Calculated properties

* CrS (space group P6_3/mmc), on the lattice of CrSe: r2SCAN+SOC density of states within about 0.2 eV of the Fermi level 0.434 states/eV per atom, largest spin moment on one atom 3.902 μB, largest orbital moment on one atom, in size 0.021 μB [experiment: unstrained CrS (C2/c): ordered moment = 3.4 μB (for Cr, 77 K)]
* WTi3C4 (space group Amm2): DFT (r2SCAN) density of states within about 0.2 eV of the Fermi level 0.401 states/eV per atom